Simulation summary

At the HISS level, an N dangling bond backed by two Si and one Ga, with the N replaced by Se, near the Si3N4/polar Al0.25Ga0.75N interfaces (1.3 Å into the a-Si3N4 layer from interface 1 with the (0001) metal face of Al0.25Ga0.75N) (remark: one site in one model; a metastable level in HSE06; the defect moves or rebonds away from this site; the same calculation in HSE06 missed its lab check) shows a transition level above valence band of Al0.25Ga0.75N (+2/+1) of 1.81 eV.

According to DFT-r2SCAN, an N vacancy near the interface of SiO2 on polar Al0.25Ga0.75N surfaces (5.8 Å into Al0.25Ga0.75N from interface 2, N-face Al0.25Ga0.75N (000-1) / SiO2, mixed 2 Al, 2 Ga coordination) (remark: one site in one model; includes a wider rearrangement of the stack; the same calculation in HSE06 missed its lab check) has a transition level above valence band of Al0.25Ga0.75N (+1/0) of 2.70 eV.